Simulation summary

amorphous InGaZnO_x (In/Ga/Zn molar ratio 5/1/6), O atom (of a hydroxyl; neighbours Zn at 2.03 Å (which has 4 O), In at 2.25 Å (6 O), In at 2.33 Å (6 O); H at 0.971 Å; 0.97 Å from the defect) at interstitial H (charge +1; as a hydroxyl; nearest metals Zn at 2.4 Å, Zn at 2.6 Å, In at 2.7 Å, In at 2.9 Å and Zn at 3.0 Å) by r²SCAN ΔSCF (remark: a learned potential made the glass; without the cell's charged background, about 0.2 eV higher per unit of positive charge) -> O 1s XPS binding energy shift vs. the mean over O atoms in the defect-free film 2.00 eV
amorphous HfO$_{2}$ on an amorphous InGaZnO$_{4}$ substrate, O atom (bonded to 3 Hf at 2.05 to 2.19 Å; 5.4 Å from the defect's centre; 4.1 Å into the amorphous HfO2 from the interface) at an O vacancy with added 2 F (charge 0; 0.8 Å into the amorphous HfO2 from the interface) in a stack by HSE06 ΔSCF (remark: atoms' shifts narrowly missed their lab check; one small model of the interface; includes a wider rearrangement of the stack; atoms move off their sites; the band offset between the layers probably has the wrong sign) -> O 1s XPS peak shift toward higher binding energy from the average position inside the amorphous InGaZnO$_{4}$ before the defect is introduced -1.28 eV
amorphous In-Ga-Zn oxide (In:Ga:Zn = 4:2:3), O atom (neighbours Ga at 1.82 Å (which has 4 O), In at 2.06 Å (5 O), In at 2.15 Å (5 O)), defect-free, quenched sample 4 by r²SCAN ΔSCF (remark: not checked against measurements; a learned potential made the glass) -> O 1s XPS binding energy shift vs. the mean over O atoms in the defect-free film 0.08 eV
amorphous InGaZnO_x (In/Ga/Zn molar ratio 1/3/2), O atom (of a hydroxyl; neighbours Ga at 1.92 Å (which has 5 O), In at 2.18 Å (5 O); H at 0.980 Å; 0.98 Å from the defect) at interstitial H (charge +1; as a hydroxyl; nearest metals Ga at 2.5 Å, In at 2.6 Å, Zn at 2.7 Å, Ga at 2.9 Å and Ga at 3.3 Å) by HSE06 ΔSCF on r²SCAN geometries (remark: a learned potential made the glass; without the cell's charged background, about 0.2 eV higher per unit of positive charge) -> O 1s XPS binding energy shift vs. the mean over O atoms in the defect-free film 1.28 eV
non-crystalline SiO$_{2}$ carrying 4.1 OH per nm² of surface, O atom (in CO2; bonded to C) of reacted CO2 (inserted into a surface Si-O bond), coverage 0.69 per nm² by HSE06 ΔSCF on r²SCAN+rVV10 geometries (remark: not checked against measurements; one small patch, and a learned potential made the glass; the surface is metastable, as it has a lower form; other products may be lower) -> O 1s core-level shift with respect to C-bound O in gaseous CO$_{2}$ -3.00 eV
monoclinic HfO$_{2}$, Au atom occupying a Hf lattice site, charge +1, atom: O with 1 Au at 1.98 Å and 2 Hf at 2.10 to 2.13 Å, 2.0 Å from the defect by PBEsol ΔSCF on r²SCAN geometries (remark: such values missed their lab check; less sure, as charge may have moved towards the hole) -> O 1s binding energy shift with respect to the corresponding site in the pristine bulk 0.93 eV, O 1s XPS chemical shift vs. the mean of all oxygen sites in the defect-free crystal 0.69 eV
amorphous In-Zn oxide (In:Zn = 1:1), O atom (neighbours Zn at 2.00 Å (which has 4 O), Zn at 2.02 Å (4 O), Zn at 2.09 Å (4 O), In at 2.20 Å (6 O); 3.44 Å from the defect) at an O vacancy (charge 0; the missing O was bonded to 1 In and 3 Zn; nearest metals In at 1.7 Å, Zn at 1.7 Å, Zn at 1.7 Å, Zn at 2.6 Å and Zn at 3.3 Å) by LAK ΔSCF on r²SCAN geometries (remark: not checked against measurements; a learned potential made the glass) -> O 1s XPS binding energy shift vs. the mean over O atoms in the defect-free film 0.15 eV
amorphous InGaZnO_x (In/Ga/Zn molar ratio 1/3/6), O atom (neighbours Ga at 1.90 Å (which has 4 O), Zn at 1.96 Å (3 O), Zn at 2.03 Å (5 O), Zn at 2.07 Å (3 O); 2.93 Å from the defect) at an O vacancy (charge 0; the missing O was bonded to 1 Ga and 3 Zn; nearest metals Ga at 1.6 Å, Zn at 1.6 Å, Zn at 1.9 Å, Zn at 2.5 Å and Zn at 3.3 Å) by HSE06 ΔSCF on r²SCAN geometries (remark: not checked against measurements; a learned potential made the glass) -> O 1s XPS binding energy shift vs. the mean over O atoms in the defect-free film 0.26 eV
HfO$_{2}$/SiO$_{2}$ gate stack on Si$_{0.75}$Ge$_{0.25}$(001) biaxially strained to Si, mean line of the regular O atoms inside the amorphous SiO2 on the channel's lower face in a stack by r²SCAN ΔSCF on HSE06 geometries (remark: one small model of the interface; the alloy is an ordered stand-in; includes this model's interface dipole) -> ΔE$_{B}$(O 1s) relative to the average inside the amorphous SiO$_{2}$ on the upper channel face 0.04 eV
pristine CoSi$_{2}$(111) terminated by a complete Si–Co–Si triple layer, O atom (bonded to H and C, and to Si of the surface) of intact adsorbed CF3COOH, coverage 0.91 per nm² by PBEsol ΔSCF on r²SCAN+rVV10 geometries (remark: not checked against measurements; at best metastable, as a reacted form is lower) -> XPS chemical shift of O 1s vs. O bonded to H and C in the free CF$_{3}$COOH molecule, corrected by adding the adsorbate-free surface's work function -2.46 eV
glassy InGaZnO$_{4}$, O atom (neighbours Ga at 1.85 Å (which has 4 O), Zn at 2.05 Å (4 O), Zn at 2.13 Å (5 O), In at 2.15 Å (5 O); 3.01 Å from the defect) at an O vacancy (charge 0; the missing O was bonded to 1 In, 1 Ga and 1 Zn; nearest metals Ga at 1.8 Å, In at 2.1 Å, Zn at 2.4 Å, Ga at 2.8 Å and Ga at 3.2 Å) by HSE06 ΔSCF on r²SCAN geometries (remark: not checked against measurements; a learned potential made the glass; it may ionize in a larger cell) -> O 1s XPS binding energy shift vs. the mean over O atoms in the defect-free film 0.25 eV
cubic Y$_{2}$O$_{3}$, Zr atom occupying an Y lattice site, charge +1, on the Y site with 6 O at 2.25 to 2.33 Å, atom: O with 1 Zr at 2.11 Å and 3 Y at 2.32 to 2.39 Å, 2.1 Å from the defect by HSE06 ΔSCF on r²SCAN geometries (remark: such values missed their lab check) -> O 1s core-level shift relative to the perfect crystal 0.63 eV
α-Al$_{2}$O$_{3}$, Sn atom occupying an Al lattice site, charge +1, atom: O with 3 Al at 1.85 to 2.02 Å and 1 Sn at 1.97 Å, 2.0 Å from the defect by HSE06 ΔSCF on r²SCAN geometries (remark: such values missed their lab check) -> O 1s core-level shift relative to the perfect crystal 0.88 eV
TiN(001)–monoclinic HfO$_{2}$(010)–TiN(001) sandwich structure, O atom (bonded to 1 Ti at 2.02 Å and 2 Hf at 2.02 to 2.09 Å; 2.7 Å from the defect's centre; 2.0 Å into the monoclinic HfO2(010) from the electrode's outer plane) at C on O's site (2.2 Å into the monoclinic HfO2(010) from the electrode's outer plane) in a stack by LAK ΔSCF on r²SCAN geometries (remark: atoms' shifts narrowly missed their lab check; one small model of the interface; the stack has a lower, rebuilt form; includes a wider rearrangement of the stack) -> O 1s chemical shift relative to the same atom in the absence of the defect -1.21 eV
amorphous Al$_{2}$O$_{3}$ on an amorphous InGaZn$_{4}$O$_{7}$ substrate, O atom (bonded to 3 Al at 1.81 to 2.02 Å; 4.3 Å from the defect's centre; 5.2 Å into the amorphous Al2O3 from the interface) at an O vacancy (charge +2; 5.1 Å into the amorphous Al2O3 from the interface) in a stack by PBEsol ΔSCF on HSE06 geometries (remark: atoms' shifts narrowly missed their lab check; one small model of the interface; includes a wider rearrangement of the stack; includes this model's interface dipole) -> O 1s XPS peak shift toward higher binding energy from the average position inside the amorphous InGaZn$_{4}$O$_{7}$ before the defect is introduced 1.19 eV, O 1s ΔBE (initial-state part, ref. mean BE inside a-InGaZn$_{4}$O$_{7}$ without the defect) 0.02 eV, core-hole screening part of the oxygen 1s XPS peak shift from the mean position inside the defect-free amorphous InGaZn$_{4}$O$_{7}$ layer 1.17 eV
orthorhombic Hf$_{0.5}$Zr$_{0.5}$O$_{2}$ sandwiched between W(001) electrodes with 6.0 additional O atoms/nm², O atom (bonded to 2 Hf at 2.06 to 2.18 Å and 1 W at 2.09 Å; 2.0 Å from the defect's centre; 2.1 Å into the orthorhombic Hf0.5Zr0.5O2 from the electrode's outer plane that the polarization points away from) at an O vacancy (3.9 Å into the orthorhombic Hf0.5Zr0.5O2 from the electrode's outer plane that the polarization points away from) in a stack by r²SCAN ΔSCF (remark: atoms' shifts narrowly missed their lab check; one small model of the interface; the stack has a lower, rebuilt form; includes a wider rearrangement of the stack; the shift's zero is unsure by a few tenths of an eV) -> core-level O 1s binding-energy shift (relative to the mean line 3 to 5.5 Å from the metal in the orthorhombic Hf0.5Zr0.5O2 without the defect) -0.66 eV
amorphous InGaZnO_x (In/Ga/Zn molar ratio 1/1/2), O atom (of a hydroxyl; neighbours Zn at 1.92 Å (which has 4 O), Zn at 2.01 Å (4 O), In at 2.45 Å (6 O); H at 0.988 Å; 0.99 Å from the defect) at interstitial H (charge +1; as a hydroxyl; nearest metals Zn at 2.3 Å, Zn at 2.5 Å, Ga at 2.5 Å, In at 2.9 Å and Ga at 3.0 Å) by HSE06 ΔSCF on r²SCAN geometries (remark: a learned potential made the glass; without the cell's charged background, about 0.2 eV higher per unit of positive charge) -> O 1s XPS binding energy shift vs. the mean over O atoms in the defect-free film 1.10 eV
a-HfO$_{2}$ on monolayer MoS$_{2}$, O atom (bonded to 2 Hf at 1.99 to 2.02 Å with an angle of 153°; 1.7 Å from the defect's centre; 2.4 Å into the amorphous HfO2 from the interface) at an O vacancy (charge +2; 2.1 Å into the amorphous HfO2 from the interface) in a stack by PBEsol ΔSCF on HSE06+D3(BJ) geometries (remark: atoms' shifts narrowly missed their lab check; one small model of the interface; not converged with the cell's size) -> O 1s XPS peak shift toward higher binding energy from the average position inside the amorphous HfO$_{2}$ before the defect is introduced 0.15 eV, O 1s ΔBE (initial-state part, ref. mean BE inside a-HfO$_{2}$ without the defect) 0.32 eV
monoclinic ZrO2 (space group P21/c), F on O's site next to interstitial H, charge 0, on the O site with 3 Zr at 2.05 to 2.16 Å, atom: O with 4 Zr at 2.08 to 2.30 Å, 4.0 Å from the defect by HSE06 ΔSCF on r²SCAN geometries (remark: such values missed their lab check) -> O 1s binding energy shift with respect to the corresponding site in the pristine bulk 0.24 eV, O 1s XPS chemical shift vs. the mean of all oxygen sites in the defect-free crystal 0.49 eV
O-covered Mo(110) (0.50 ML, threefold sites, 2×1), O atom (bonded to Ru, and to 3 Mo of the surface; one of 3 alike) of intact adsorbed RuO4, coverage 0.89 per nm² by RPBE ΔSCF on r²SCAN+rVV10 geometries (remark: not checked against measurements; partly dissociated, with a bond stretched by over 18%; at best metastable, as a reacted form is lower; a bond of the surface opens) -> ΔBE(O 1s) vs. O bonded to Ru in RuO$_{4}$(g) (adsorbate-free surface work function Φ added) -3.60 eV
Si(100)-(2×1):F with F–Si–Si–F dimers, O atom (bonded to 2 Si of the surface) of reacted N2O (split into N2 (with no bond to the surface) and O (on Si)), coverage 0.85 per nm² by PBEsol ΔSCF on r²SCAN+rVV10 geometries (remark: not checked against measurements; other products may be lower) -> O 1s core-level shift with respect to N-bound O in gaseous N$_{2}$O -3.99 eV
clean Ir(111) surface, O atom (bonded to 3 Ir of the surface) of adsorbed atomic O, coverage 0.98 per nm² by PBEsol ΔSCF on r²SCAN+rVV10 geometries (remark: not checked against measurements) -> ΔE$_{B}$(O 1s) relative to O bound to 2 H in H$_{2}$O(g), with the adsorbate-free work function φ added to the Fermi-referenced E$_{B}$ -3.73 eV
glassy Ga$_{2}$O$_{3}$, O atom (neighbours Ga at 1.85 Å (which has 5 O), Ga at 1.88 Å (4 O), Ga at 1.90 Å (4 O); 2.42 Å from the defect) at an O vacancy holding one H (charge -1; as H on metal; the missing O was bonded to 4 Ga; nearest metals Ga at 1.9 Å, Ga at 2.1 Å, Ga at 2.2 Å, Ga at 2.3 Å and Ga at 3.2 Å) by LAK ΔSCF on r²SCAN geometries (remark: not checked against measurements; a learned potential made the glass; metals trap two of the electrons, and in HSE06 such forms are almost never as stable as charge +1; without the cell's charged background, about 0.2 eV higher per unit of positive charge) -> O 1s XPS binding energy shift vs. the mean over O atoms in the defect-free film 0.54 eV
amorphous In-Ga mixed oxide with a molar In-to-Ga ratio of 1:1, O atom (neighbours In at 2.16 Å (which has 6 O), In at 2.16 Å (6 O), In at 2.22 Å (5 O), In at 2.32 Å (4 O); 3.7 Å from the defect) at an O vacancy (charge 0; the missing O was bonded to 4 In; nearest metals In at 1.7 Å, In at 2.1 Å, In at 2.5 Å, In at 2.6 Å and Ga at 3.8 Å) by HSE06 ΔSCF on r²SCAN geometries (remark: not checked against measurements; a learned potential made the glass; includes a lasting rearrangement of the glass) -> O 1s XPS binding energy shift vs. the mean over O atoms in the defect-free film -0.26 eV